[rev-vdW-DF2] elementary step Al(C2H5)I2* → Al(C2H5)I* + I* on the Al/Cu-terminated η2-CuAl(001) surface, with cell axes ordered b < c < a: breaking Al-I bond distance at the TS = 3.45 Å, absolute value of the transition-state imaginary frequency, frozen slab = 35 1/cm, net atomic Bader charges summed over the adsorbate in the transition state = -0.45 e, ZPE correction to Ea,fwd = -0.01 eV